Computed values

Task: estimate the HSE06 hybrid DFT result for BeZnSi2P4 (space group Pc).
Answer: magnetic moment 0.00 μB/atom

Task: estimate the r2SCAN meta-GGA result for MgMo3Te4 (space group P-1).
Answer: magnetic moment 0.00 μB/atom

Task: estimate the r²SCAN+rVV10 result for InSnTe2 (space group R-3m).
Answer: magnetic moment 0.00 μB/atom

Q: What does r2SCAN meta-GGA give for the (11-2) surface of Na12Nb4O15(O2) (space group Cm) (remark: may be polar)?
A: The specific surface energy is 0.86 J m-2.

Q: What does r²SCAN+D4 give for Li3Cu(C6H4O3N)4·4H2O (space group P1)?
A: The density is 1.69 g cm⁻³ and the ΔE vs. competing phases is 279 meV atom⁻¹.

Task: estimate the r2SCAN meta-GGA result for TlNbO3 (space group Fd-3m).
Answer: cell volume per atom 15.2 Å³ per atom

Task: estimate the HSE06 hybrid DFT result for Zn21S20 (space group Cm).
Answer: theoretical energy band gap 3.15 eV

Task: estimate the G0W0@r²SCAN (with r²SCAN's spin-orbit coupling added) result for HfI4 (hafnium tetraiodide) (space group C2/c).
Answer: smallest direct bandgap in single-shot GW (G₀W₀) with spin–orbit effects 3.35 eV and theoretical energy of the minimum direct gap above Eg in G₀W₀ with SO coupling 0.00 eV